First-principles data

With DFT-LDA, we obtain for γ-Si₃N₄ (remark: doubtful: it includes the strain energy of another functional's geometry) a structural energy difference relative to the P63/m form of 8.60 meV atom⁻¹.